Ba$_{2}$VO$_{4}$ (P2$_{1}$/c, monoclinic) by r2SCAN+U -> volumetric mass density 5.33 g cm⁻³, decomposition energy ΔE$_{d}$ (compound minus competing phases) -8 meV atom⁻¹
BaBiO$_{2}$Cl (Cmmm, orthorhombic) by r2SCAN+rVV10 -> average volume per atom 22 Å³/atom
KBO$_{2}$ (potassium metaborate) (I$\bar{4}$2d, tetragonal) by PBE -> magnetization M 0.0 μ_B/atom
CrF$_{4}$ (chromium tetrafluoride) (I4$_{1}$md, tetragonal) by r2SCAN+U -> site magnetic moment (max.) 1.56 μB, magnetization 0.00 T, lowest energy among non-FM spin configurations, referenced to FM -12 meV per magnetic atom